Simulation summary

Calculations on Rb3BiPu2O9 (C2, no. 5) with r2SCAN+U yield a Pu 6d electron count per atom (filled states) of 1.7, an occupied Pu 6d band center relative to the valence band maximum of -3.53 eV, a Pu 5f electron count per atom (filled states) of 4.8, an occupied Pu 5f band center relative to the valence band maximum of -2.08 eV, an O 2p electron count per atom (filled states) of 4.7 and an occupied O 2p band center relative to the valence band maximum of -2.46 eV.
With r2SCAN, we obtain for Ti2MoCo (Fm-3m, no. 225) a Ti 3d electron count per atom (filled states) of 2.9, a mean energy of the filled titanium 3d states measured from the Fermi level of -1.69 eV, a Mo 4d electron count per atom (filled states) of 5.7, a mean energy of the filled molybdenum 4d states measured from the Fermi level of -1.64 eV, a Co 3d electron count per atom (filled states) of 7.9 and a mean energy of the filled cobalt 3d states measured from the Fermi level of -1.75 eV.